First-principles data

| Formula | Symmetry | Method | Result |
|---|---|---|---|
| FeSc$_{3}$Zn$_{2}$ | #123 | r2SCAN meta-GGA | n(Sc 3d) per atom summed over filled states 2.1; normalized first moment of the occupied Sc 3d projected density of states about E$_{F}$ -1.46 eV; n(Fe 3d) per atom summed over filled states 6.8; normalized first moment of the occupied Fe 3d projected density of states about E$_{F}$ -1.97 eV; n(Zn 3d) per atom summed over filled states 9.9; normalized first moment of the occupied Zn 3d projected density of states about E$_{F}$ -7.20 eV |
| CoO$_{9}$P$_{3}$ | #56 | r2SCAN+U | n(Co 3d) per atom summed over filled states 6.7; band center ε_3d − E$_{VBM}$ of occupied Co states -4.73 eV; n(P 3p) per atom summed over filled states 1.1; band center ε_3p − E$_{VBM}$ of occupied P states -5.86 eV; n(O 2p) per atom summed over filled states 5.0; band center ε_2p − E$_{VBM}$ of occupied O states -3.04 eV |
| CsRu(NH3)6(ClO4)2Cl2 | R-3 | r2SCAN+rVV10 | n(Cs 5p) per atom summed over filled states 6.0; band center ε_5p − E$_{VBM}$ of occupied Cs states -6.88 eV; n(Ru 4d) per atom summed over filled states 6.4; band center ε_4d − E$_{VBM}$ of occupied Ru states -1.72 eV; n(O 2p) per atom summed over filled states 4.7; band center ε_2p − E$_{VBM}$ of occupied O states -4.37 eV |
| KTl2NpBr6 | P21/c | r2SCAN+U | n(Np 5f) per atom summed over filled states 4.2; band center ε_5f − E$_{VBM}$ of occupied Np states -0.32 eV; n(Br 4p) per atom summed over filled states 5.4; band center ε_4p − E$_{VBM}$ of occupied Br states -2.35 eV |